Computed values

clean molybdenum (110) surface, reaction MoOF4 → MoOF3* + F* at a full inhibitor layer of butanethiol (bound by BuSH → C4H9S* + ½ H2; 5.9 per nm²), 1.54 nm² slab cell, gas phase at 10 Pa by transition-state theory on optB88-vdW//r2SCAN+rVV10 (remark: not checked against measurements; from a constrained structure, not a true saddle; its electronic state is in doubt; the adsorbed precursor is ionized, so this holds only at about one per cell; the inhibitors move aside, over an unknown barrier; the top may be a constrained point on the way into the layer; with estimated vibrations) => Ea(from adsorbed state, 400 °C) in the Arrhenius rate law 1.79 eV, log10 k_fwd (k_fwd in s⁻¹, adsorbed reactant) at 400 °C -1.2, log10 of the forward turnover frequency in s⁻¹ at 400 °C, neglecting the reverse reaction -5.1
(001) CuCl2, reaction Cu(hfac)* + Cl* + Hhfac(g) → Cu(hfac)2* + HCl(g) at a top Cu atom (originally bonded to 4 Cl), 1.67 nm² surface cell by rev-vdW-DF2//r2SCAN+rVV10 (remark: not checked against measurements; a lower magnetic state may exist; its electronic state is in doubt) => reaction energy of the ligand's uptake -0.18 eV
a-InGaO (In:Ga = 1:5), Ga atom (bonded to 4 O at 1.83 to 1.88 Å) (the lower in coupling of 2 such), defect-free, melt-quenched sample 1 by HSE06 on r2SCAN geometries (remark: such values missed their lab check; a learned potential made the glass; the sign means little, as η is near 1) => NQCC C_Q for Ga-71 7.1 MHz
interstitial H in amorphous In-Ga-Zn-O with an In:Ga:Zn atomic ratio of 4:1:1, mean of the samples by HSE06 (relaxed in HSE06) + transition-state theory with r2SCAN prefactors (remark: a learned potential made the glass; the activation energy is too high, to judge by measurements) => Arrhenius activation energy of the defect diffusivity (q = +1, 100–400 °C) 1.35 eV
hexagonal gallium mononitride, Ga_N, charge +1, spin 3/2, about C3v symmetry, nucleus: Ga with 4 N at 1.96 to 1.97 Å, 3.27 Å from the atom with the most spin by PBEsol on HSE06 geometries => CQ(⁶⁹Ga) 0.63 MHz, site spin magnetisation (Voronoi-cell integration) 0.007 electrons
unsupported 5-cation-layer (100) slab cleaved from ferroelectric o-Hf0.5Zr0.5O2 (Pca21), polar c axis, layer-by-layer Hf/Zr ordering, no adsorbates by r2SCAN+rVV10 (remark: not checked against measurements; the k-mesh can miss a band edge) => IE (positive polar face) 7.46 eV, ionization energy (IE) at the face with negative polarization charge 7.59 eV, EA of the positively polarized surface 3.49 eV, electron affinity (negative polarization face) 3.62 eV, calculated Eg (counting any surface states) 3.96 eV
gaseous SnCpMe3⁺, doublet, cation of: (cyclopentadienyl)trimethyltin by ωB97X-D3(BJ) => smallest tin–carbon internuclear separation (central atom to ligand) 2.109 Å, longest center-to-ligand Sn–C distance 3.742 Å, C-Sn-C bond angle (min.) 116 °, largest ∠C–Sn–C 117 °, lowest value of ∠C–Sn–Cp 80 °, largest C–Sn–cyclopentadienyl angle 111 °
diamond cubic elemental silicon (Fd-3m), Fe_Si, most favourable atomic arrangement for each defect charge by HSE06 => relaxation volume in charge state -1 with the Fermi level at the valence band maximum 3.2 Å³, V_rel (q = -1, EF = CBM) 6.1 Å³, linear strain dependence of the formation energy under in-plane biaxial tension on (001), defect charge -1, Fermi level pinned at the valence band edge -25 meV/%, linear coefficient of E_f(ε) for uniaxial stress in the [110] direction, ε > 0 in tension, charge state -1, εF at the VBM -12 meV/%
the gas-phase dissociative ionization e⁻ + SiMe2(OH)2 → SiMe(OH)2 + CH3⁺ + 2 e⁻ by CCSD(T)//ωB97X-D3(BJ) (remark: not checked against measurements) => thermochemical reaction threshold ΔE(0 K) 13.87 eV
Pt2Mo-type VNi2 (Immm), r2SCAN structure, axes a < b < c by LAK => ρ₀λ product along a (constant mean free path approximation) 4.18 ×10⁻¹⁶ Ω m², product of bulk resistivity and electron mean free path for current along b, with constant mean free path 6.95 ×10⁻¹⁶ Ω m², c-axis ρ₀λ figure of merit in the constant-mean-free-path approximation 20.9 ×10⁻¹⁶ Ω m², ρλ product (constant mean free path, from the direction-averaged conductivity) 6.96 ×10⁻¹⁶ Ω m²
polar orthorhombic (Pca21) ZrO2 with Ce on 6.25% of the cation sites, (111) film at -3% biaxial strain, one quasi-random Zr30Ce2O64 cell by LDA (remark: not checked against measurements) => mean static k value at fixed strain 26.1, film k value (static, out-of-plane, fixed strain) 26.9, average high-frequency dielectric constant ε∞ 5.66, low-frequency dielectric constant along [100], the long axis, at constant strain 21.1, clamped static relative permittivity along b 26.1, static dielectric constant along the polar c axis at fixed strain 31.2
HfO2/SiO2 bilayer on (001) silicon, Si atom (bonded to 1 H at 1.48 Å, 1 O at 1.66 Å and 2 Si at 2.31 to 2.33 Å; 0.6 Å into the Si from the Si/SiO2 interface at the channel's upper face) in a stack by HSE06 ΔSCF (remark: atoms' shifts narrowly missed their lab check; one small model of the interface; the frozen core made Si's shifts 12% too large in test molecules) => Si 2p CLS vs. mean BE inside the Si 0.95 eV
bcc wolfram, Al_W by PBEsol (remark: this method missed its lab check) => ΔE^f (hydrostatic, ΔV/V0 = -1.5%) -46 meV, ΔE^f (hydrostatic, ΔV/V0 = +1.5%) 37 meV, change in defect formation energy at -2% biaxial strain in the (110) plane -100 meV, change in defect formation energy at +2% biaxial strain in the (110) plane 31 meV, formation energy change ΔE_form (uniaxial stress ∥ [100], -1% strain) -20 meV, formation energy change ΔE_form (uniaxial stress ∥ [100], +1% strain) 5 meV
an antiparallel bilayer of ZrSe2 in AbC AcB stacking, at -4% biaxial strain, sites lettered from the bottom, anions in capitals by r2SCAN+rVV10 (remark: not checked against measurements) => vertical distance between the nearest atomic planes of adjacent layers 3.158 Å, electrostatic potential step Δφ across the slab (vacuum above minus below) 89.9 mV, frequency of the shearing vibration between rigid layers 13.3 cm⁻¹, rigid-layer breathing mode frequency 31.3 cm⁻¹, difference in mean electrostatic potential at the atomic sites (upper layer minus lower) 77.1 mV, interlayer electron transfer (bottom to top) -2.18 ×10¹² cm⁻²
I2* on Si-terminated t-MoSi2(112) by detailed balance with unit sticking on RPBE//rev-vdW-DF2 (remark: the same calculation in rev-vdW-DF2 missed its lab check on binding energies) => log10 of the rate constant for desorption in s⁻¹ at 200 °C 7.6, log10 of the rate constant for desorption in s⁻¹ at 300 °C 8.9, log10 of the rate constant for desorption in s⁻¹ at 400 °C 9.8
H2/m-HfO2(-111) adsorption system, fluorinated surface with 18.3 fluorine atoms/nm², intact molecule, surface coverage 0.76 nm^-2 by ωB97M-V//r2SCAN+rVV10 (remark: not checked against measurements; the surface is metastable, as it has a lower form) => ΔE_ads (negative means binding) -0.12 eV
the gas-phase reaction [Ti(OiPr)4]2 → 2 Ti(OiPr)4 by a collision-limit estimate on ωB97M(2)//PBE0-D3(BJ) (remark: not checked against measurements) => common logarithm of an upper bound on the high-pressure-limit rate constant in s⁻¹ at 200 °C 11.4
amorphous In-Ga-Zn oxide (In:Ga:Zn = 4:2:3), In atom (neighbours O at 2.15, 2.17, 2.18, 2.20, 2.22 and 2.25 Å; nearest metal Zn at 2.98 Å; 4.58 Å from the defect) at interstitial H (charge 0; as H on metal; nearest metals Zn at 1.8 Å, Ga at 2.6 Å, Zn at 2.8 Å, In at 2.8 Å and In at 3.1 Å) by HSE06 on r2SCAN geometries (remark: a learned potential made the glass; the structure isn't a minimum in HSE06; this method's Ga and In couplings were 30 to 70% too small in two measured radicals; the isotropic part lacks core polarization; this form is never the stable one in HSE06) => ¹¹⁵In Fermi contact hyperfine coupling 49.2 MHz, ¹¹⁵In hyperfine coupling tensor principal component (smallest in magnitude) 44.0 MHz, ¹¹⁵In hyperfine interaction along the principal axis of second-strongest coupling 44.5 MHz, ¹¹⁵In hyperfine interaction along the principal axis of strongest coupling 59.1 MHz
gaseous Ti(OH)4⁻, doublet, anion of: tetrahydroxotitanium by ωB97X-D3(BJ) => Hirshfeld partial charge on titanium 0.40 e, min. Hirshfeld charge, single OH ligand -0.36 e, highest charge on one hydroxyl ligand from Hirshfeld population analysis -0.34 e, Hirshfeld spin population ρ_spin(Ti) 0.90, min. Hirshfeld spin pop. per OH ligand 0.01, max Hirshfeld ρ_spin (one OH ligand) 0.03
elementary step SiF3* + * → SiF2* + F* on Ru(0001) by rev-vdW-DF2 => silicon-fluorine distance in the activated complex (bond being broken) 2.45 Å, abs(ν_imag) at the TS, rigid slab 188 cm⁻¹, net adsorbate charge at the transition state from Bader analysis -0.37 e, ΔZPE‡ (forward) -0.04 eV
the gas-phase reaction Ga(nacnac) → Ga + nacnac, nacnac: N,N'-dimethyl-2,4-pentanediiminato by CCSD(T)//PBE0-D3(BJ) (remark: not checked against measurements) => bond strength as the dissociation enthalpy at T = 298 K 391.3 kJ/mol
the gas-phase ion-pair formation e⁻ + ZnEt(tBu) → Zn(tBu)⁺ + C2H5⁻ + e⁻ by r2SCAN-D4//ωB97X-D3(BJ) (remark: not checked against measurements) => thermochemical reaction threshold ΔE(0 K) 9.49 eV
amorphous Si3N4 with surface densities of 4.3 NH2 and 4.3 NH per nm², reaction N-H* + SiH3Me → N-SiH2Me* + H2 (SiH3Me = methylsilane), 1.16 nm² slab cell, gas phase at 10 Pa by transition-state theory on ωB97M-V//r2SCAN+rVV10 (remark: r2SCAN+rVV10 missed its lab check on sticking probabilities; its edge-sharing tetrahedra may be unusually reactive; one patch of a glass that a learned potential made; the slab has a lower form) => log10 of the net rate per site in s⁻¹ at 150 °C, ignoring competing reactions -14.6, log10 of the net rate per site in s⁻¹ at 250 °C, ignoring competing reactions -11.9, log10 of the net rate per site in s⁻¹ at 350 °C, ignoring competing reactions -10.2, log10 of the net rate per site in s⁻¹ at 450 °C, ignoring competing reactions -8.8
the gas-phase dissociative electron attachment e⁻ + NbFCl4 → NbCl4 + F⁻ by r2SCAN-D4//ωB97X-D3(BJ) (remark: not checked against measurements) => thermochemical reaction threshold ΔE(0 K) 1.47 eV
Al(N(CH3)2)(Me-amd)* → Al(N(CH3)2)* + Me-amd* on the Al/Co-terminated CoAl(110) surface, Me-amd: N,N'-dimethylacetamidinate by harmonic transition-state theory on rev-vdW-DF2 (remark: this method missed its lab check on barriers) => base-10 logarithm of the forward reaction rate constant in s⁻¹ at 200 °C 5.9, base-10 logarithm of the forward reaction rate constant in s⁻¹ at 300 °C 6.9, base-10 logarithm of the forward reaction rate constant in s⁻¹ at 400 °C 7.7, log10 of the reverse rate constant in s⁻¹ at 300 °C, per site at unit coverages 8.7
SiC (carborundum) (F-43m), 30° partial dislocation of Shockley type, Burgers vector 1/6⟨112⟩, line along ⟨110⟩, glide plane (111), core structure: shuffle set, without the glide set's core column, dipole array with cores 14 Å apart by HSE06 on r2SCAN geometries (remark: the same calculation in r2SCAN missed its lab check; the cell has little or no gap, so it may not be converged; the structures' cores lie at unlike spacings) => relative core energy ΔE_core (vs the r2SCAN ground-state core, mean of C and Si cores) 0.930 eV/Å
F⁻ production by DEA to gas-phase HfF3(NH3) with HfF2(NH3) as the neutral fragment by CCSD(T)//ωB97X-D3(BJ) (remark: not checked against measurements; the spin-orbit correction may lower a closed shell slightly too much) => thermochemical reaction threshold ΔE(0 K) 3.24 eV
the gas-phase dissociative electron attachment e⁻ + Mo(NtBu)H → MoH⁻ + NtBu by CCSD(T)//ωB97X-D3(BJ) (remark: not checked against measurements; some of this molecule's thresholds have a large triples correction; a ground state's spin is unsure; spin-contaminated) => thermochemical reaction threshold ΔE(0 K) 3.76 eV
reaction Ti(N(CH3)2)4* + H* → Ti(N(CH3)2)3* + HN(CH3)2* on Si-terminated C49-TiSi2(021) (axes a < c < b) by optB88-vdW//rev-vdW-DF2 (remark: the same calculation in rev-vdW-DF2 missed its lab check; the saddle is only one stage's, and another may be higher; DFT didn't follow the whole path) => barrier height from the separately adsorbed reactants 0.89 eV
α-quartz SiO2 (P3221), C on Si's site next to Sn on Si's site, charge +1, spin 1/2, about C1 symmetry, nucleus: Si with 4 O at 1.61 to 1.62 Å, 4.22 Å from the atom with the most spin by DD-PBE0 on HSE06 geometries => site spin magnetisation (Voronoi-cell integration) 0.000 electrons
the reaction cyclo[C(CH2)CCHCHCH]* + O* → cyclo[C(CH)CCHCHCH]* + OH* on Pt(111) by r2SCAN+rVV10//rev-vdW-DF2 (remark: not checked against measurements) => reaction energy E_rxn, non-interacting separate adsorbates 0.43 eV
F2 adsorbed on bare amorphous InGaZnO4, coverage 0.86 per nm², intact by RPBE-D3//r2SCAN+rVV10 (remark: not checked against measurements; one small patch, and a learned potential made the glass; at best metastable, as a reacted form is lower in r2SCAN+rVV10) => ΔE_ads (negative means binding) -0.05 eV